compound; symmetry; case; method; surface energy γ [J m⁻²]
YSc2N3 (yttrium scandium nitride); Pmmn, no. 59; (100) face, d_slab = 6.5 Å; GGA-PBEsol; 2.40